First-principles data

According to r²SCAN+rVV10, Pt₂CrSe₆ [C2/m, no. 12] has a site moments (Cr) of 2.81 μB.
According to r²SCAN, CrNiPd2 [P4/mmm] has a site moments (Ni) of 0.64 μB and a site moments (Pd) of 0.08 μB.
According to r²SCAN+U, Na₂Ca₂NpO₆ [C2/m, no. 12] has a site moments (Np) of 1.05 μB.
According to r²SCAN, CeAuAl [Pnma, no. 62] has a site moments (Ce) of 1.00 μB.